formula  symmetry  case  functional  calculated Eg [eV]
HfSnSe4 (hafnium tin selenide)  #164  (0001) in-plane biaxial strain of +1.6%  GLLB-SC  0.81
ordered Zr0.25Ti0.75O2  #10  -  PBEsol  2.04